First-principles data

## Pd₄YMg₃ in #123, Sc atom occupying an Y lattice site (Sc_Y), 1-in-4 replacement
r2SCAN results
a: 4.622 angstrom
cell length c: 6.381 angstrom
average distance from the dopant site to its 14 nearest neighbors: 2.975 angstrom
change in average atomic volume: -1.448 %

## Ga₄SrO₇ in #15, Ca atom occupying a Ga lattice site (Ca_Ga) (site 2 of 2), 1-in-8 replacement
HSE06 results
theoretical width of the largest electronic gap close to EF: 2.443 eV
theoretical ε(lowest unoccupied) − ε(highest occupied): 1.772 eV
total magnetization of the cell: 1 μ_B
largest atomic spin magnetic moment: 0.793 μ_B

## Ag₅Pt₂ in #12
r²SCAN+rVV10 results
density of states within about 0.2 eV of the Fermi energy: 0.299 states/eV per atom

## La3ScI4Br4 in Cm
r²SCAN+D3(BJ)-ATM results
formation energy from the elements: -1.9 eV/atom

## ordered In₀.₅Ga₀.₅Te in #164, freestanding sheet, 2L
rVV10 results
ionization potential (IP): 5.1 eV

## ordered Zr₀.₅Ti₀.₅Te₀.₅SeS₀.₅ in #10
LDA results
remark: doubtful: it includes the strain energy of another functional's geometry
formation energy from the elements: -1.2 eV/atom

## HfZrSe3Te in P-3m1, As substituting for Se (site 1 of 3), 1 in 18
HSE06+D3(BJ) results
density of states within about 0.4 eV of the Fermi energy: 0.132 states/eV per atom

## RhPbBaGe₂ in #42
HSE06 results
density of states within about 0.4 eV of the Fermi energy: 0.339 states/eV per atom

## HfTaC2 in P4/nmm, (110) surface, 6.8 Å film
HSE06 results
remark: doubtful: it includes the strain energy of another functional's geometry
E_surf: 1.7 J m⁻²

## In₂La₄O in #139, neutral missing O atom (v_O), supercell of 35 atoms
r2SCAN results
average outward breathing displacement of the defect's nearest neighbours: -0.116 angstrom
maximum displacement of a host atom from its unrelaxed position: 0.185 angstrom

## ZnZr₆Sb₂ in #189
PBEsol results
softest optical mode frequency at q = 0 (negative if unstable): 98.46 1/cm

## nickel (10-11) in #166, 10.5 Å slab
PBEsol results
E_surf: 2.4 J m⁻²
experimental value: Ni (Fm-3m): mean surface energy = 2.28 J/m²

## ordered Ga₀.₅Al₀.₅Sb (110) in #29, 10.6 Å slab
HSEsol results
remark: doubtful: it includes the strain energy of another functional's geometry
E_surf: 0.8 J m⁻²

## La3Pd2Si2N3 in I4/mmm, Ga substituting for Si, 1 in 10
HSEsol results
density of states within about 0.4 eV of the Fermi energy: 0.259 states/eV per atom

## Ga₇Fe₅Sc in #44
PBEsol results
remark: doubtful: it relaxed to a cell whose proportions differ from the given one's by over 8%
density of states within about 0.4 eV of the Fermi energy: 0.634 states/eV per atom
spin polarization around the Fermi energy: -18.85 %
largest atomic spin magnetic moment: 2.168 μ_B

## Pt₃Co₃Fe₂ in #47, Al atom occupying a Fe lattice site (Al_Fe), 1-in-8 replacement
r2SCAN results
a: 3.618 angstrom
b: 3.786 angstrom
cell length c: 7.659 angstrom
average distance from the dopant site to its 12 nearest neighbors: 2.664 angstrom
change in average atomic volume: 0.269 %

## TlCr5S8 in C2/m
OFR2 results
remark: not the ground state
largest atomic spin magnetic moment: 2.972 μ_B

## AlIn₂Sc₃N₆ in #38
r²SCAN+rVV10 results
formation energy from the elements: -1.3 eV/atom

## RhRu₄Ti₅ (110) in #123, 8.6 Å slab
PBEsol results
E_surf: 2.6 J m⁻²

## AlCrF₆ in #163, Hg atom occupying an Al lattice site (Hg_Al), 1-in-6 replacement
GAM results
total magnetization of the cell: 17 μ_B
largest atomic spin magnetic moment: 2.807 μ_B

## BiLaO₄ in #14
PBEsol results
theoretical width of the largest electronic gap close to EF: 1.989 eV
theoretical ε(lowest unoccupied) − ε(highest occupied): 0.932 eV

## BiLuO₃ (100) in #62, 12.2 Å slab
HISS+SOC results
conduction band minimum below the vacuum level: 2.9 eV

## Fe₂MnSi in #225, In atom occupying a Si lattice site (In_Si), 1-in-8 replacement
PBEsol+DMFT results
largest long-lived d-shell local moment in the paramagnetic state: 2.935 μ_B
largest instantaneous d-shell magnetic moment: 3.225 μ_B

## Sn₂SbTeSe₃ in #5
PBEsol results
mean atomic volume: 29 Å³/atom